optB86b-vdW predicts that Y₃LaTeSe₃At₄ [Cm] (remark: doubtful: it includes the strain energy of another functional's geometry) has a mixing enthalpy with respect to Cm La₄TeSe₃At₄ and Cm Y₄TeSe₃At₄ of 2.054 meV/atom.